Calculated properties

Hf$_3$SSe$_5$ [P3m1, #156], neutral vacancy on the Hf sublattice (VHf) (site 3 of 3), supercell size: 63 atoms; GGA-PBE (remark: doubtful: the moment doesn't fit the electron count, so bands are partly filled on this k-mesh); total magnetic moment per cell: 0.667 μ_B; largest atomic spin magnetic moment: 0.119 μ_B
CaPbMo$_2$O$_8$ [I$\bar{4}$, #82], Cl on the O site (ClO) (site 1 of 2), 3.12% Cl doping; GGA-PBEsol; total magnetic moment per cell: 1 μ_B; largest atomic spin magnetic moment: 0.357 μ_B
rosiaite-type CaSb$_2$O$_6$, Ge on the Sb site (GeSb), 1 of 16 replaced; r2SCAN+D3(BJ); total magnetic moment per cell: 1 μ_B; largest atomic spin magnetic moment: 0.127 μ_B
ordered SnSe$_{0.5}$Te$_{0.5}$ [R$\bar{3}$m, #166], neutral vacancy on the Se sublattice (VSe), supercell size: 28 atoms; GGA-PBEsol; total magnetic moment per cell: 0.073 μ_B; largest atomic spin magnetic moment: 0.004 μ_B
ordered Mg$_{0.4}$Zn$_{0.6}$O [R$\bar{3}$m, #166], Ag on the Mg site (AgMg), 1 of 8 replaced; r2SCAN+D3(BJ); total magnetic moment per cell: 1 μ_B; largest atomic spin magnetic moment: 0.371 μ_B
H$_4$PF [P6$_3$mc, #186], Se on the F site (SeF), 1 of 6 replaced; GGA-PBEsol; total magnetic moment per cell: 1 μ_B
ordered Al$_{1.5}$Ga$_{0.5}$O$_3$ [R3, #146], Pb on the Al site (PbAl) (site 2 of 3), 1 of 12 replaced; r²SCAN; total magnetic moment per cell: 1 μ_B; largest atomic spin magnetic moment: 0.236 μ_B
double perovskite Ba2CoWO6, neutral Co(i), 30-atom cell; DFT-LDA; total magnetic moment per cell: 8.01 μ_B; largest atomic spin magnetic moment: 2.410 μ_B
ordered Hf$_{0.25}$Zr$_{0.75}$S$_2$ [P1, #1], neutral interstitial F (F$_{\mathrm{i}}$), supercell size: 24 atoms; GGA-PBEsol; total magnetic moment per cell: 1 μ_B; largest atomic spin magnetic moment: 0.176 μ_B
KAgTe [P4/nmm], neutral Te-on-Ag antisite, 24-atom cell; GGA-PBEsol (remark: doubtful); total magnetic moment per cell: 0.326 μ_B; largest atomic spin magnetic moment: 0.060 μ_B
HfZrSi$_2$O$_8$ [I$\bar{4}$m2, #119], Ga on the Si site (GaSi) (site 1 of 2), 1 of 6 replaced; GGA-PBE (remark: doubtful: the moment doesn't fit the electron count, so bands are partly filled on this k-mesh); total magnetic moment per cell: 0.771 μ_B; largest atomic spin magnetic moment: 0.070 μ_B
spinel Zn$_2$SnO$_4$, neutral vacancy on the Sn sublattice (VSn), supercell size: 28 atoms; r²SCAN; total magnetic moment per cell: 4.001 μ_B; largest atomic spin magnetic moment: 0.642 μ_B